Simulation summary

Formula, Symmetry, Case, Method, Remark, Result, experiment
hexagonal cobalt germanide CoGe, "P63/mmc, no. 194", -, DFT (PBEsol), -, density 8.230 g/cm³; mean distance to the nearest neighbour 2.375 Å; lattice constant a 3.484 Å; lattice constant c 5.051 Å; shortest distance from Co to another atom 2.375 Å, "CoGe (Ni3Sn4 type, C2/m): density = 8.24 g/cm³ (pycnometric)"
A15 Zr3Au, -, -, DFT (PBEsol), -, density 9.665 g/cm³; mean distance to the nearest neighbour 2.804 Å; lattice constant a 5.448 Å; mean distance from the Au site to its 12 nearest neighbours 3.046 Å, a = 5.482 Å (A15)
NiZn4, I4/mmm, -, DFT (PBEsol), -, density 6.734 g/cm³; mean distance to the nearest neighbour 2.391 Å; lattice constant a 3.818 Å; lattice constant c 10.83 Å; mean distance from the Zn site to its 8 nearest neighbours 2.625 Å, -
AlPO4, I-42m, -, r²SCAN+D3(BJ), -, density 2.882 g/cm³; mean distance to the nearest neighbour 1.593 Å; lattice constant a 5.399 Å; lattice constant c 4.821 Å; mean distance from the O site to its 2 nearest neighbours 1.683 Å, "AlPO4 (hexagonal, P3121): density = 2.59 g/cm³ (298 K)"
orthorhombic gallium aluminum phosphide Ga2AlP3, "Cmc21, no. 36", "ordering with Cmc21 symmetry, 33% of pairs unlike", DFT (PBEsol), -, density 3.552 g/cm³; mean distance to the nearest neighbour 2.355 Å; lattice constant a 3.842 Å; lattice constant b 19.96 Å; lattice constant c 6.325 Å, -
tetragonal lead tin cadmium selenide PbSnCdSe3, "I4mm, no. 107", -, DFT (PBEsol), -, density 7.210 g/cm³; mean distance to the nearest neighbour 2.798 Å; lattice constant a 4.209 Å; lattice constant c 17.56 Å; mean distance from the Se site to its 6 nearest neighbours 2.961 Å, -
trigonal tantalum niobium germanide TaNbGe, "P3m1, no. 156", -, DFT (PBE), -, density 10.44 g/cm³; mean distance to the nearest neighbour 2.651 Å; lattice constant a 3.343 Å; lattice constant c 5.693 Å; mean distance from the Ge site to its 6 nearest neighbours 2.653 Å, -
hexagonal CO2, "P6222, no. 180", -, DFT (r2SCAN), -, density 3.036 g/cm³; mean distance to the nearest neighbour 1.384 Å; lattice constant a 4.246 Å; lattice constant c 4.623 Å; mean distance from the C site to its 4 nearest neighbours 1.384 Å, "CO2 (solid, Pa-3): density = 1.627 g/cm³ (143 K)"
Pt3Al, Pm-3m, +0.8% biaxial strain in the (001) plane, DFT (r2SCAN), -, density 17.13 g/cm³; mean distance to the nearest neighbour 2.751 Å; shortest distance from Al to its first shell of neighbours 2.751 Å; longest distance from Al to its first shell of neighbours 2.773 Å; strain normal to the (001) plane -0.860 %, unstrained Pt3Al (phase not stated): density = 17.453 g/cm³ (X-ray)
cubic CdF2, -, -1.2% equibiaxial strain in (001), DFT (PBEsol), -, density 6.495 g/cm³; mean distance to the nearest neighbour 2.320 Å; shortest distance from Cd to its first shell of neighbours 2.320 Å; longest distance from Cd to its first shell of neighbours 2.320 Å; strain normal to the (001) plane 0.967 %, unstrained CdF2 (Fm-3m): density = 6.39 g/cm³
cubic zinc indium telluride ZnIn2Te4, "Fd-3m, no. 227", -, DFT (PBEsol), -, density 6.252 g/cm³; mean distance to the nearest neighbour 2.750 Å; lattice constant a 11.96 Å; mean distance from the Te site to its 4 nearest neighbours 2.876 Å, "ZnIn2Te4 (defect chalcopyrite, I-4): density = 5.83 g/cm³"
orthorhombic MgPbHfTiO6, "Amm2, no. 38", pressurized to 6 GPa, DFT (r2SCAN), -, density 7.099 g/cm³; mean distance to the nearest neighbour 1.975 Å; mean distance from the Mg site to its 4 nearest neighbours 2.096 Å, -
Zn4SnSiO8, I-4, -, DFT (PBEsol), -, density 5.167 g/cm³; mean distance to the nearest neighbour 1.835 Å; lattice constant a 7.150 Å; lattice constant c 6.743 Å; mean distance from the Sn site to its 4 nearest neighbours 1.944 Å, -
tetragonal intermetallic Ti3Ag5, "P4/mmm, no. 123", -, DFT (PBEsol), -, density 8.581 g/cm³; mean distance to the nearest neighbour 2.788 Å; lattice constant a 3.368 Å; lattice constant c 11.65 Å; mean distance from the Ag site to its first shell of neighbours 2.891 Å, -
zincblende MgSe, -, -, DFT (PBE), -, density 3.189 g/cm³; mean distance to the nearest neighbour 2.595 Å; lattice constant a 5.992 Å; shortest distance from Mg to another atom 2.595 Å, "MgSe (rock salt, Fm-3m): density = 4.2 g/cm³"
rhombohedral magnesium zinc selenide MgZn5Se6, "R3, no. 146", -, DFT (PBEsol), -, density 4.952 g/cm³; mean distance to the nearest neighbour 2.452 Å; lattice constant a 6.964 Å; lattice constant c 19.76 Å; mean distance from the Se site to its 4 nearest neighbours 2.466 Å, -
trigonal B2NSb, "P-3m1, no. 164", -, rev-vdW-DF2, -, density 5.564 g/cm³; mean distance to the nearest neighbour 2.127 Å; lattice constant a 2.825 Å; lattice constant c 6.798 Å; mean distance from the Sb site to its 6 nearest neighbours 2.825 Å, -
Y2AlCoO6, P-6m2, -, DFT (PBEsol), not the ground state, density 5.093 g/cm³; mean distance to the nearest neighbour 1.937 Å; lattice constant a 3.456 Å; lattice constant c 11.34 Å; mean distance from the Al site to its 5 nearest neighbours 1.919 Å, -
cubic ordered BaZr0.5Ti0.5O3, "Fm-3m, no. 225", +1% [110] uniaxial strain, DFT (PBEsol), -, density 6.241 g/cm³; mean distance to the nearest neighbour 2.168 Å; shortest distance from Ti to its first shell of neighbours 1.971 Å; longest distance from Ti to its first shell of neighbours 1.985 Å; mean transverse strain -0.244 %, -
monoclinic ordered AlTa0.5Nb0.5O4, "C2, no. 5", -, DFT (r2SCAN), -, density 6.676 g/cm³; mean distance to the nearest neighbour 1.843 Å; lattice constant a 6.322 Å; lattice constant b 10.10 Å; lattice constant c 4.698 Å; β of the conventional cell 130.9 °, -
cubic iron manganese oxide Fe5MnO8, "F-43m, no. 216", -, DFT (PBE), -, density 5.138 g/cm³; mean distance to the nearest neighbour 1.941 Å; lattice constant a 8.422 Å; mean distance from the Mn site to its 4 nearest neighbours 1.900 Å, -
monoclinic lithium lanthanum yttrium arsenide Li6LaYAs4, "P2/m, no. 10", -, DFT (PBE), -, density 4.269 g/cm³; mean distance to the nearest neighbour 2.656 Å; lattice constant a 6.921 Å; lattice constant b 4.300 Å; lattice constant c 7.438 Å; β of the conventional cell 90.08 °, -
hexagonal MoSnS2Te2, "P-6m2, no. 187", -, rev-vdW-DF2, -, density 6.254 g/cm³; mean distance to the nearest neighbour 2.687 Å; lattice constant a 3.582 Å; lattice constant c 12.76 Å; mean distance from the Mo site to its 6 nearest neighbours 2.739 Å, -
Zr4S3Se5, P3m1, -, rev-vdW-DF2, -, density 4.914 g/cm³; mean distance to the nearest neighbour 2.630 Å; lattice constant a 3.723 Å; lattice constant c 24.09 Å; mean distance from the Zr site to its 6 nearest neighbours 2.648 Å, -